Task: estimate the PBEsol on rescaled r²SCAN geometries result for (111) cleavage with S replacing Rh atoms at the fracture plane in Rh in Fm-3m (S areal density 4.0 nm⁻², i.e. 1 per 4 in-plane primitive cells, uncharged cell, interlayer spacing 2.19 Å at the cut) (remark: not checked against measurements; may be of another magnetic state).
Answer: change in the work of rigid separation from the pure host value, per sulfur atom -1.59 eV, σ_max of the rigid traction–separation curve (estimated at the r²SCAN peak position) 29.9 GPa and relative shift of the maximum traction from the pure-crystal value, estimated at the opening of maximum traction in r2SCAN -21.1 %